| formula | space group | case | method | remark | result |
|---|---|---|---|---|---|
| 4H-carborundum | P6$_3$mc, #186 | silicon-site vacancy neighboring an aluminum-for-silicon substitution, in the lowest form on its migration path | DFT (r2SCAN) | a rival form or path lies close; the pair may not be bound; the supercell may bias an open shell's anisotropy; not checked against measurements | lowest principal value of the elastic dipole (positive if it expands the crystal) (charge -1, Fermi level at the valence band top) -21.5 eV; middle principal value of the elastic dipole (positive if it expands the crystal) (charge -1, Fermi level at the valence band top) -6.9 eV; highest principal value of the elastic dipole (positive if it expands the crystal) (charge -1, Fermi level at the valence band top) 6.1 eV |
| gas-phase dissociative ionization e⁻ + AlMe(OMe)2 → Al(OMe)2 + CH3⁺ + 2 e⁻ | - | - | r2SCAN-D4//ωB97X-D3(BJ) | not checked against measurements | thermochemical threshold energy at 0 K 13.47 eV |
| P on Ta's site in amorphous TaN | - | mean over sites | PBEsol on r2SCAN geometries | not checked against measurements; a learned potential made the glass; some hops don't start from their lowest state; sites were chosen for an easy hop of the host's atom | barrier to hop into a neighbouring Ta vacancy 0.49 eV |
| 2D Ga$_2$S$_3$ monolayer of the α-In$_2$Se$_3$ structure type | - | at -1% biaxial strain, relaxed from a polar start, fourfold metal below and sixfold above | DFT-LDA | not checked against measurements | theoretical band gap 1.64 eV |
| Zr(OMe)4 adsorbed on hydroxylated α-Al2O3(0001), with 15.3 bridging OH per nm² | - | coverage 0.73 per nm², intact | rev-vdW-DF2//r2SCAN+rVV10 | not checked against measurements; counts from the monomer, though the vapour can be largely dimers | adsorption energy (negative if bound) -1.63 eV |
| gas-phase dissociative ionization e⁻ + SiMe3(vinyl) → SiMe3⁺ + C2H3 + 2 e⁻ | - | - | PBE0-D3(BJ)//ωB97X-D3(BJ) | not checked against measurements | thermochemical threshold energy at 0 K 10.35 eV |
| the gas-phase dissociative ionization e⁻ + GeEt2 → GeEt⁺ + C2H5 + 2 e⁻ | - | - | B2GP-PLYP-D3(BJ)//ωB97X-D3(BJ) | not checked against measurements | thermochemical threshold energy at 0 K 9.34 eV |
| polar orthorhombic HfO$_2$ with Si substituting for 6.25% of the cations | - | (111) film at +1% biaxial strain, one quasi-random Hf30Si2O64 cell, uniform polarization reversal with oxygen crossing the cation planes, through Pbcm | HSE06 on r2SCAN+rVV10 geometries | not checked against measurements | switching barrier 225.9 meV per formula unit |
| MgO | Fm-3m | P on O's site, net spin 1 μB at charge 0 and 0 μB at charge -1 | hybrid DFT (HSE06) | the carrier changes its orbital on the way; from an extrapolated curve; such barriers missed their lab check, and real ones can be far lower | classical capture barrier from the configuration-coordinate curves (hole capture at charge -1) 1.03 eV |
| adsorbate-free (111) surface of CoSi$_2$ with Si/Co/Si as its top three atomic layers | - | N atom (bonded to 2 C and Si) of intact adsorbed SiH(NMe2)3, coverage 0.91 per nm² | PBEsol ΔSCF on r2SCAN+rVV10 geometries | its lab check passed, but had no case like this; at best metastable, as a reacted form is lower; the hole is probably overscreened in this small cell; a charge-transfer final state, so the main line may lie higher | core-level N 1s binding energy (from the Fermi level, calibrated to one measured line) 400.14 eV |
| Ti(N(CH3)2)2Cl adsorbed on Si-terminated C49-TiSi2(021) (axes a < c < b) | - | - | RPBE//rev-vdW-DF2 | the same calculation in rev-vdW-DF2 missed its lab check | formation energy (against Ti(s), CH4(g), NH3(g), HCl(g) and H2(g)) 2.06 eV |
| low quartz (silicon(IV) oxide) | - | nitrogen-for-oxygen substitution, net spin 2 μB at charge +1 and 1 μB at charge 0 | hybrid DFT (HSE06) | such values missed their lab check | emission width at 0 K (electron capture at charge +1) 0.74 eV |
| bare W(110) | - | bis(ethylbenzene)molybdenum adsorbed on a full inhibitor layer of 3-hexyne (bound by hexyne → C6H9* + ½ H2; 3.4 per nm²), 1.48 nm² cell, gas at 10 Pa | transition-state theory on optB88-vdW//r2SCAN+rVV10 | not checked against measurements; a structure isn't fully relaxed; with estimated vibrations | log10 of the equilibrium fractional coverage by the intact molecule, ignoring reactions (250 °C) -5.0 |
| iridium | Fm$\bar{3}$m, #225 | substitutional P on the Ir site at the maximum of the generalized stacking fault energy (GSFE) curve for 1/6[11$\bar{2}$] slip on the (111) plane | DFT (r2SCAN) | not checked against measurements; a lower structure may be missing | segregation energy (on the site nearest the fault plane, negative if bound) -0.474 eV; change in the fault energy per 1% of sites (estimated for a dilute random solution) -38.1 mJ/m² |
| gas-phase reaction SnF$_2$Cl$_2$⁻ → SnFCl$_2$⁻ + F | - | - | ωB97M-V//ωB97X-D3(BJ) | not checked against measurements | dissociation energy at 0 K 3.03 eV |
| in-plane Se divacancy in free-standing monolayer InSe | - | - | r2SCAN+rVV10 | such values missed their lab check | transition level above valence band (+2/+1) -0.18 eV; transition level below conduction band (+2/+1) 2.25 eV; transition level relative to the vacuum level (+2/+1) -6.45 eV; transition level above valence band (+1/0) 0.30 eV; transition level below conduction band (+1/0) 1.77 eV; transition level relative to the vacuum level (+1/0) -5.97 eV |
| HfBeSi | P63/mmc | r2SCAN structure | DFT (r2SCAN) | - | mean Fermi velocity 6.52 ×10⁵ m/s |
| hafnium monosilicide | Pnma, #62 | stoichiometric crystal | PBEsol + transition-state theory with r2SCAN vibrations | the same calculation in r2SCAN missed its lab check on diffusion in compounds; a lower path may exist | Arrhenius activation energy at 300 °C of the net-transport (not tracer) diffusivity of Hf (along c) 6.17 eV; log10 of the net-transport (not tracer) diffusivity of Hf in cm²/s at 100 °C (along c) -83.3; log10 of the net-transport (not tracer) diffusivity of Hf in cm²/s at 300 °C (along c) -54.2; log10 of the net-transport (not tracer) diffusivity of Hf in cm²/s at 400 °C (along c) -46.2 |
| dissociation of adsorbed C$_2$H$_6$ into 2 adsorbed CH$_3$ on Mo(111) | - | - | RPBE//rev-vdW-DF2 | the reactant is unbound in this method, so this means little | activation barrier from the adsorbed reactant 2.10 eV |
| Ga dangling bond (backed by two As and one O) with Si in place of the Ga near the interface of Al2O3 on cation-terminated In0.5Ga0.5As(001) | - | 0.4 Å into the In0.5Ga0.5As from interface 1, the upper cation-terminated (001) face of In0.5Ga0.5As against Al2O3 | hybrid DFT (HSE06) | one site in one model; the defect moves or rebonds away from this site | net spin moment (charge state +1) 1 μB; length of the Si atom's shortest bond, to O (charge state +1) 1.644 Å; intrinsic atomic orbital (IAO) charge of the Si atom (charge state +1) 0.73 e; largest Hirshfeld spin of one atom, on Si (charge state +1) 0.50 μB |
| Si_ad on Si-terminated C40-TaSi$_2$(10$\bar{1}$1) | - | top atoms shifted to the lowest form found in the cut's own cell | RPBE + transition-state theory with r2SCAN vibrations | the same calculation in r2SCAN missed its lab check on pure metals' adatoms | log10 of the defect's own diffusion coefficient in cm²/s at 300 °C (along [010]) -6.2; log10 of the surface mass-transport diffusivity δD in cm³/s at 100 °C (along [010], stoichiometric crystal) -19.7; log10 of the surface mass-transport diffusivity δD in cm³/s at 300 °C (along [010], stoichiometric crystal) -16.5; log10 of the surface mass-transport diffusivity δD in cm³/s at 400 °C (along [010], stoichiometric crystal) -15.5 |
| amorphous In-Ga-Zn oxide (In:Ga:Zn = 2:2:1) | - | O atom (bonded to 1 In, 2 Ga and 1 Zn at 1.82 to 2.25 Å), defect-free, quenched sample 7 | HSE06 on r2SCAN geometries | such values missed their lab check; a learned potential made the glass | quadrupole coupling C_Q of ¹⁷O 3.89 MHz |
| an isolated pair of neutral Cr and Ir atoms | - | lowest electronic state found, relative to the separate atoms | scalar-relativistic CCSD(T) | not checked against measurements; lacks spin-orbit coupling, which matters here | interaction energy (1.6 Å apart) 2.097 eV; interaction energy (1.8 Å apart) -1.395 eV |
| intermediate in the aqueous cleavage of the Si-O bond of Si(OH)3-OH by NH2O⁻ | - | 3 further explicit waters, etchant at 1 mol/L, associative path; at this point: adduct | B3LYP-D4/C-PCM | - | Si-O distance (bond to the leaving group) 1.743 Å |
| InGaZnO$_4$ (amorphous, low density, 5.24 g/cm³) | - | Ga atom (with a share of the trapped electrons; neighbours O at 1.87, 1.91 and 1.98 Å; nearest metal In at 2.70 Å; 1.52 Å from the defect) at an O vacancy (charge 0; the missing O was bonded to 1 In, 1 Ga and 1 Zn; nearest metals Ga at 1.5 Å, In at 1.9 Å, Zn at 3.0 Å, Zn at 3.4 Å and Zn at 3.7 Å) | LAK ΔSCF on r2SCAN geometries | not checked against measurements; a learned potential made the glass | core-level Ga 2p binding-energy shift (relative to its element's mean in the defect-free film) -0.13 eV |
| gold cluster (n = 3) on a bare TiN(100) substrate | - | lowest form found, unreacted with the surface | r2SCAN+rVV10 | this method missed its lab check | energy per atom relative to the bulk metal 0.87 eV; binding energy per atom against free atoms (positive if bound) 2.95 eV |
| amorphous In2O3 | - | O atom (neighbours In at 2.09 Å (which has 5 O), In at 2.12 Å (5 O), In at 2.21 Å (6 O)), defect-free, quenched sample 3, 1 eV broadening, energy scale calibrated to ZnO's measured peak | r2SCAN with half a core hole | not checked against measurements; a learned potential made the glass | peak cross-section of the O K-edge absorption (1st of 2 peaks) 0.97 Mb; peak cross-section of the O K-edge absorption (2nd of 2 peaks) 0.99 Mb |
| H$_2$S on an initially clean (110) surface of GaP | - | coverage 0.80 per nm², intact | HSE06-D3//r2SCAN+rVV10 | the same calculation in r2SCAN+rVV10 missed its lab check | adsorption energy (negative if bound) -1.05 eV |
| pristine Ru(0001) | - | surface Ru atom (bonded to H and 9 Ru; level with the adsorbate-free surface's top heavy atom; one of 2 alike) beside intact adsorbed SiMe3(NHSiMe3), coverage 0.99 per nm² | r2SCAN on r2SCAN+rVV10 geometries | at best metastable, as a reacted form is lower | Bader charge of Ru (ground state) 0.00 e; Bader charge of Ru (with the core hole, counting its charge) -0.27 e |
| gas-phase reaction TaCl4(NMe2) → TaHCl4 + MeN=CH2 | - | - | transition-state theory on CCSD(T)//PBE0-D3(BJ) | not checked against measurements; the saddle lies below the separated products | log10 of the high-pressure rate constant in s⁻¹ (200 °C) -7.4; log10 of the high-pressure rate constant in s⁻¹ (300 °C) -3.9; log10 of the high-pressure rate constant in s⁻¹ (400 °C) -1.4 |
| gaseous In(vinyl)⁻ | - | doublet, anion of: vinylindium | ωB97X-D3(BJ) | - | zero-point energy 1.075 eV; lowest harmonic wavenumber 159 cm-1; highest harmonic wavenumber 3111 cm-1 |
| the aqueous cleavage of the Y-O bond of Y(OH)2(H2O)-OY(OH)2(H2O) (a cluster model of Y2O3) by HCl | - | 3 further explicit waters, etchant at 1 mol/L, its parts already together, a path on which the metal first binds the new group | r2SCAN-D4/SMD//B3LYP-D4 | this method missed its lab check; the change with temperature is unreliable; the metal has fewer neighbors than in many solids, so may react far more easily than its film; the metal may hold too few waters; ωB97M-V's barriers on metals are below measured ones; forms with a further bridge, which can be much lower, were left out | log10 of the Eyring rate per bond in s⁻¹ (80 °C, 1 mol/L of preassociated etchant) 5.5 |